First-principles data

crystal  space group  case  functional  remark  result
NTe  Cmcm  relaxed from P21/c  r²SCAN  -  computed bandgap energy 0.00 eV
murdochite-type Mg6MnO8  -  uniaxially strained by +0.5% along [001]  PET-OMat-S (machine-learned potential)  -  V/N 10.2 A^3/atom
Ta2GaC MAX phase  P63/mmc  +2% biaxial strain in the (0001) plane, other dimensions held  PET-MAD-S 1.6 (machine-learned potential)  -  strain energy per atom 12.24 meV atom⁻¹; ⟨σ∥⟩ (tension positive) 6.626 GPa
NpBr3  P63/m  +2.4% biaxial (0001) strain at constant perpendicular cell length  GGA-PBEsol  -  net magnetization 1.00 μB per atom
HfVSe3Te  P3m1  -  HSE06  -  computed bandgap energy 0.00 eV
Ca2Ti2As2OCl2  I4/mmm  -0.75% (001) biaxial strain  PBEsol+DMFT  -  largest lasting magnetic moment of any d shell in the paramagnetic regime 0.306 Bohr magnetons; largest instantaneous d-electron local moment 1.492 Bohr magnetons; QP mass enhancement 1.409
MgIn2SiO6  R-3  -  MACE-MPA-0 (machine-learned potential)  without LO-TO splitting  top zone-centre optical mode 710 cm⁻¹
Na2ZnBr4  Cmmm  +2% (001) biaxial strain  HSE06  -  a-axis lattice constant 8.793 Å; lattice constant b 11.96 Å; cell parameter along the c axis 3.931 Å; calculated density 3.463 g/cc; average nearest-neighbor distance 2.748 Å; minimum distance from Br to its nearest neighbors 2.651 Å
Ta2WGe2  P4/mbm  -3% biaxial strain in the (001) plane  PET-OMAD-S (machine-learned potential)  -  V/N 15.5 A^3/atom
ZrNiSn half-Heusler  -  -  GGA-PBEsol  doubtful  one-third of the trace of the high-frequency dielectric tensor 21.65; n∞ (orientational average) 4.653
Ni2SnSb  P-6m2  +1.5% biaxial strain in the (11-20) plane  LAK  -  DOS near EF (about ±0.2 eV) 0.520 states/eV per atom; mean magnitude of the group velocity on the Fermi surface 6.240 10⁵ m/s; strain energy per atom 4.452 meV atom⁻¹; ⟨σ∥⟩ (tension positive) 2.325 GPa
Hf2Zr2Al3  P6/mmm  -  MACE-MPA-0 (machine-learned potential)  -  ΔEf -0.39 eV per atom